Simulation summary

Compound; Symmetry; Case; Theory; Remark; Result
CaGaC3; No. 166; -; r2SCAN; -; "shear modulus 83 GPa; modulus of elasticity in tension 201 GPa"
cubic KTaO3; -; carriers: electrons; HSE06; -; "smallest principal electron effective mass (HSE06, no spin-orbit coupling) 0.46 mₑ; largest principal electron effective mass (HSE06, no spin-orbit coupling) 0.46 mₑ; assured DOS mass md* for electrons from non-SOC HSE06 1.68 mₑ; conduction-band complexity factor from non-SOC HSE06 7.1; assured electron Fermi-surface complexity factor Nv*K* from non-SOC HSE06 7.1; minimum vertical CB1–CB2 splitting near the conduction band edge (HSE06, no SOC) 0.00 eV"
Na6Mg12ScAlP12O48; No. 148; element: Mg; a learned potential, harmonic, on a structure that the potential relaxed and DFT didn't; -; "wavenumber of the lowest-lying q = 0 optical phonon computed with an ML potential (negative for an unstable mode) 88 cm⁻¹; highest Γ-point phonon frequency without LO-TO splitting (machine-learning potential) 1169 cm⁻¹; MLIP-predicted frequency of the softest cell-doubling mode (negative for an unstable mode) 83 cm⁻¹; frequency of the most unstable phonon mode with a machine-learned interatomic potential (negative, or 0 if all modes are stable) 0 cm⁻¹; highest phonon wavenumber calculated with a machine-learning force field 1189 cm⁻¹; ⟨ωph⟩ (ML potential) 490 cm⁻¹"
Pt5Al2O4; No. 160; -; r2SCAN; -; "calculated density 13.82 g/cm3; formation energy ΔEcp relative to the most competing phases 28 meV/atom; electronic density of states at the Fermi level N(EF) 0.30 per eV per atom"
Nb6InSb; No. 200; -; r2SCAN; the magnetic order is undecided; "largest atomic magnetic moment 0.05 μB; saturation magnetization 0.05 T; spin polarization ratio at the Fermi energy (absolute value) 4 %; E(lowest non-FM order) − E(FM) 1 meV per magnetic atom"
Hg3W4Mo2Se12; No. 12; temperature: 600, bands: hse06, carriers: electrons, doping: 19; AMSET without the carriers' screening of phonons (r2SCAN's bands fitted to HSE06's, with spin-orbit coupling); -; S (AMSET, ne = 10¹⁹ cm⁻³, T = 600 K) -498 uV/K
CaZn2As2; No. 164; -; r2SCAN; -; total magnetic moment per atom 0.00 Bohr magnetons per atom
K3BaNb4O12; No. 229; -; r2SCAN, from the Fermi surface; -; average plasma frequency 2.87 eV
Co4Ni3Cu; I4/mmm; -; r2SCAN; -; "calculated density 9.15 g/cm3; formation energy ΔEcp relative to the most competing phases 70 meV/atom; cohesive energy 4.55 eV/atom; electronic density of states at the Fermi level N(EF) 0.86 per eV per atom"
Y3Ta2NbO12; No. 15; -; r2SCAN, of the electrons alone, at long wavelengths; -; "Δn 0.113; index of refraction 2.086"
HoPt7Ge2; No. 139; -; isotropic Eliashberg theory in r2SCAN; -; Tc obtained from the isotropic Eliashberg equations with the r²SCAN functional 0.0 K
TeSeO4; No. 9; -; r2SCAN+rVV10; -; K0 38 GPa